First-principles data

At the r2SCAN molecular dynamics level, the recoil ejection of F from the surface of initially bare MgO(100), then modified (O replaced by 2 F: 5.7 per nm²) (kick along the outward normal to the F atom, which has 3 F-Mg bonds to the surface and is outermost, 1.41 nm² cell at 0 K, one trajectory after a recoil of 10.26 eV) (remark: the fragment may still share charge with the slab where its flight was stopped) shows a mag. moment on the F (atomic spheres, 42.89 fs) of 0.00 μ_B and a mag. moment on the F (atomic spheres, 51.71 fs) of 0.00 μ_B. At the r2SCAN molecular dynamics level, the recoil ejection of F from the surface of F-modified Mo(100) (15.2 F nm⁻² added to the bare surface) (kick along the outward normal to the F atom, which has 2 F-Mo bonds to the surface and is outermost, 0.79 nm² cell at 0 K, one trajectory after a recoil of 4.841 eV) shows a mag. moment on the F (atomic spheres, 7.97 fs) of 0.00 μ_B, a mag. moment on the F (atomic spheres, 17.63 fs) of 0.00 μ_B, a mag. moment on the F (atomic spheres, 28.24 fs) of 0.00 μ_B, a mag. moment on the F (atomic spheres, 45.9 fs) of 0.46 μ_B and a mag. moment on the F (atomic spheres, 72.05 fs) of 0.60 μ_B. At the r2SCAN molecular dynamics level, the recoil ejection of F from the surface of rearranged amorphous Al2O3 with OH, then modified by adding 0.9 HF per nm² (kick along the outward normal to the F atom, which has 1 F-Al bond to the surface and lies 0.72 Å below the highest atom, 1.11 nm² cell at 0 K, one trajectory after a recoil of 8.697 eV) (remark: a learned potential made the glass) shows a mag. moment on the F (atomic spheres, 5.89 fs) of 0.00 μ_B, a mag. moment on the F (atomic spheres, 12.51 fs) of 0.00 μ_B, a mag. moment on the F (atomic spheres, 18.81 fs) of 0.00 μ_B, a mag. moment on the F (atomic spheres, 27.42 fs) of 0.00 μ_B, a mag. moment on the F (atomic spheres, 37.92 fs) of 0.34 μ_B and a mag. moment on the F (atomic spheres, 48.42 fs) of 0.41 μ_B. According to r2SCAN molecular dynamics, the recoil ejection of F from the surface of amorphous HfO2 bearing F, in a rearranged configuration (kick along the outward normal to the F atom, which has 2 F-Hf bonds to the surface and lies 1.66 Å below the highest atom, 1.19 nm² cell at 0 K, one trajectory after a recoil of 10.02 eV) (remark: a learned potential made the glass) has a mag. moment on the F (atomic spheres, 55.55 fs) of 0.41 μ_B and a mag. moment on the F (atomic spheres, 68.13 fs) of 0.42 μ_B.